First-principles data

With HSE06, we obtain for a nanosheet of ordered Mg₀.₅Cd₀.₅Cl₂ (on the lattice of MgZnCl4) a theoretical electronic band gap of 5.9 eV.

Calculations on a nanosheet of W₂MoS₃Se₃ (+1.2% uniaxial strain in its plane, at right angles to a shortest lattice vector) with HSE06@PBE yield a theoretical electronic band gap of 2.3 eV.